Computed values

At the r²SCAN level, Cd2Hg2Te3S in P1 (remark: doubtful: the gap is so narrow that the bands may be inverted) shows a hole mass (harmonic mean over directions) of 0.083 m_e. According to MACE-MPA-0+D3(BJ) (machine-learned potential), HfZr2Pt4Bi4 in Aem2 has a bulk modulus of 110 GPa. At the PBEsol level, Mn$_{2}$Mo in C2/m shows a formation energy of 0.13 eV/atom. At the r²SCAN level, KGaS$_{2}$ in C2 shows a hole mass (harmonic mean over directions) of 1.920 m_e.